First-principles data

formula  symmetry  case  functional  result
trigonal Sc$_{5}$Ta$_{3}$B$_{4}$C$_{6}$  P3m1, No. 156  -  r2SCAN meta-GGA  incompressibility 220 GPa
(100)-oriented cubic V$_{2}$SiO$_{4}$ surface  Fd$\bar{3}$m, No. 227  -  r2SCAN+U  E$_{vac}$ − E$_{VBM}$ 4.5 eV
tetragonal Hf$_{6}$Pd$_{4}$Pt$_{4}$Al$_{3}$Sn$_{3}$  P$\bar{4}$m2, No. 115  -  r2SCAN meta-GGA  V/N 19 Å3/atom
(100)-oriented tetragonal AgCu$_{2}$TaTe$_{4}$ surface  P$\bar{4}$2m, No. 111  -  r2SCAN meta-GGA  γ$_{surf}$ 0.4 J/m2
Hg2Br3F  C2/m  -  r2SCAN+rVV10  calculated energy band gap 2.5 eV
monoclinic AlNbO4  C2/m  interstitial He  r2SCAN meta-GGA  He binding energy (one added atom) -0.19 eV; volume change on inserting one He atom 0.7 Å^3; change in total magnetization of the cell upon insertion of one He atom 0.00 μB
hexagonal Ti$_{9}$S$_{10}$  P6$_{3}$/mmc, No. 194  -  r2SCAN+rVV10  E$_{f}$ -1.6 eV atom⁻¹
(100)-oriented perovskite strontium hafnium sulfide surface  Pnma, No. 62  -  r2SCAN meta-GGA  E$_{vac}$ − E$_{VBM}$ 6.3 eV
monoclinic CsLa$_{3}$SnTe$_{3}$  P2$_{1}$/m, No. 11  -  r2SCAN+rVV10  crystallographic density D$_{x}$ 5.61 g/cm³; signed distance to the hull of all other phases (positive above) 18 meV/atom; atomization energy per atom 4.64 eV atom⁻¹
Tl3TaSe4  I-43m  -  HSE06 hybrid DFT  calculated energy band gap 2.8 eV
rhombohedral Sr$_{4}$O$_{3}$  R$\bar{3}$m, No. 166  -  rev-vdW-DF2  magnetic moment per atom 0.0 μB per atom
orthorhombic Be$_{18}$Zr$_{19}$Te$_{18}$  Amm2, No. 38  without spin polarization  r2SCAN+rVV10  E$_{f}$ -0.7 eV atom⁻¹